{"formula": "RuSi", "sg": "Pm-3m", "case": "Be migration by the vacancy mechanism, on Si's site, paired with a vacancy of Si", "xc": "r2SCAN", "remark": "not checked against measurements; activation energies built on it missed their lab check", "Em (3D) [eV]": 2.08, "maximum saddle-point energy of the dopant-moving jumps, with the lowest dopant–vacancy pair as zero [eV]": 1.34}
{"formula": "bare GaN(10-10)", "case": "ordered monolayer of the sulfonic acid C12H26O3S (R-SO3H → RSO3* + H*, R = dodecyl, H* on a surface anion), 4.06 molecules per nm², 2 per cell", "xc": "r2SCAN+rVV10 on rev-vdW-DF2 geometries", "remark": "not checked against measurements", "reaction energy per molecule relative to the uncoated surface and gas-phase molecules (negative = favorable) [eV]": -4.70}
{"formula": "baddeleyite (zirconium(IV) oxide)", "case": "F_O-Hf_Zr, charge 0, spin 1/2, on the O site with 3 Zr at a mean 2.09 Å, about C1 symmetry, nucleus: O with 4 Zr at 2.16 to 2.26 Å, 4.0 Å from the atom with the most spin", "xc": "r2SCAN on HSE06 geometries", "electric quadrupole interaction constant eQV_zz/h of O-17 [MHz]": -0.53, "Voronoi atomic spin population ρ [electrons]": 0.026}
{"formula": "gaseous Ge(SH)", "case": "name: (sulfanyl)germanium", "xc": "G0W0@ωB97X-D3(BJ)//ωB97X-D3(BJ)", "remark": "not checked against measurements", "negative of the energy of occupied level 1 relative to vacuum, counted from the highest, degenerate levels grouped [eV]": 7.5, "negative of the energy of occupied level 2 relative to vacuum, counted from the highest, degenerate levels grouped [eV]": 10.2, "negative of the energy of occupied level 3 relative to vacuum, counted from the highest, degenerate levels grouped [eV]": 10.4, "negative of the energy of occupied level 4 relative to vacuum, counted from the highest, degenerate levels grouped [eV]": 13.4, "negative of the energy of occupied level 5 relative to vacuum, counted from the highest, degenerate levels grouped [eV]": 13.8, "negative of the energy of occupied level 6 relative to vacuum, counted from the highest, degenerate levels grouped [eV]": 15.7}
{"formula": "added silver atom in amorphous SiO2 of normal density made by bond switching", "case": "in charge state +2, EF = (E_VBM + E_CBM)/2, averaged over the most favourable site per cell", "xc": "r2SCAN", "remark": "not checked against measurements; the glass is a bond-switching model", "solution energy with bulk silver as the reference state [eV]": 5.75, "incorporation energy relative to an isolated Ag atom [eV]": 2.88}
{"formula": "the reactant complex of the gas-phase protolysis NbCl5 + CH3SH → Nb(CH3S)Cl4 + HCl", "case": "singlet", "xc": "r2SCAN-D4//ωB97X-D3(BJ)", "remark": "not checked against measurements", "enthalpy change from the free reactants at 298 K [kJ/mol]": -64.6}
{"formula": "Ti36Al54O10 as a non-crystalline solid", "case": "formed by rapid cooling of the melt", "xc": "LDA on PBEsol geometries", "remark": "a learned potential made the glass", "density of states at the Fermi energy N(EF) [states/(eV atom)]": 0.63}
{"formula": "one F atom on free-standing graphene with a divacancy rebuilt as three pentagons and three heptagons", "xc": "transition-state theory on rev-vdW-DF2 on r2SCAN+rVV10 geometries", "remark": "not checked against measurements; bonds of the sheet break open; the atom probably desorbs more easily than it passes; rough, by a factor of ten or more; no tunnelling", "log₁₀ of the rate in s⁻¹ of crossing the membrane's permeation barrier from the landing site (T = 25 °C)": -63.6, "log₁₀ of the rate in s⁻¹ of crossing the membrane's permeation barrier from the landing site (T = 400 °C)": -21.3}